Compound  Case  Theory  Expectation value of the total spin-squared operator S² at r = 0.9 Å  Expectation value of the total spin-squared operator S² at r = 1 Å  Expectation value of the total spin-squared operator S² at r = 1.1 Å  Expectation value of the total spin-squared operator S² at r = 1.2 Å  Expectation value of the total spin-squared operator S² at r = 1.3 Å  Expectation value of the total spin-squared operator S² at r = 1.4 Å
an isolated pair of neutral Sb and Hg atoms  lowest electronic state found, spin-unrestricted  scalar-relativistic r2SCAN  0.75  0.75  0.75  0.76  0.76  0.76